When an O atom (bonded to 2 In, 1 Ga and 1 Zn at 1.88 to 2.22 Å) in amorphous InGaZnO4 (cooled at 270 K/ps) (defect-free, quenched sample 8) is calculated with r2SCAN with semicore states (remark: such values missed their lab check; a learned potential made the glass), the ¹⁷O QCC (C_Q) is -3.71 MHz.